Within r2SCAN+rVV10, C<sub>6</sub>H<sub>8</sub>Cl<sub>2</sub>N<sub>2</sub>Pd (P2/c) is found to have a formation energy of -0.26 eV per atom.
NpFe<sub>2</sub>Si<sub>2</sub> (I4/mmm) (ε<sub>biax</sub> = +3% in the (001) plane) was studied in SCAN+rVV10 (remark: doubtful), where its density of states within about 0.2 eV of the Fermi level equals 1.035 states/eV per atom, its spin polarisation near the Fermi level equals -39.32 % and its largest spin moment on one atom equals 3.397 μB.
In4NP2Sb (Pm) was studied in PET-MAD-S 1.6 (machine-learned potential), where its shear modulus (Hill average) equals 27.51 GPa, its Young's modulus (Hill average) equals 72.51 GPa, its Poisson's ratio (Hill average) equals 0.318, its Vickers hardness (empirical estimate) equals 4.155 GPa, its longitudinal speed of sound in a polycrystal equals 4.330 km/s and its transverse speed of sound in a polycrystal equals 2.238 km/s.
Within DFT-r2SCAN, 2H-BaNiO3 (P63/mmc) (+2% biaxial strain in the (11-20) plane, other dimensions held) (remark: doubtful) is found to have an electron effective mass of 1.54 electron masses.
Within DFT-PBEsol, NbPt<sub>7</sub> (Fm-3m) is found to have a density of states within about 0.2 eV of the Fermi level of 0.933 states/eV per atom.
Within DFT-r2SCAN, B<sub>4</sub>NP<sub>2</sub>As (P3m1) (under an applied pressure of 10 GPa) is found to have a change in volume of -4.983 %.
TiAlO3 (Pnma, #62) was studied in SOGGA, where its density of states within about 0.4 eV of the Fermi level equals 0.447 states/eV per atom, its spin polarisation near the Fermi level equals 95.68 % and its largest spin moment on one atom equals 0.908 μB.
Nd<sub>2</sub>FeCoO<sub>6</sub> (P4/mmm) was studied in PET-OMat-S (machine-learned potential), where its elastic constant C44 equals 87.85 GPa, its Poisson's ratio (Hill average) equals 0.239, its longitudinal speed of sound in a polycrystal equals 6.184 km/s, its transverse speed of sound in a polycrystal equals 3.623 km/s and its elastic Debye temperature equals 531.2 K.